Computed values

- TaVMo2S6Se2 (space group Pm): SOGGA11 (remark: doubtful: it includes the strain energy of another functional's geometry) enthalpy of mixing ΔH_mix from the R3m end members TaMoS3Se and VMoS3Se -6.525 meV/atom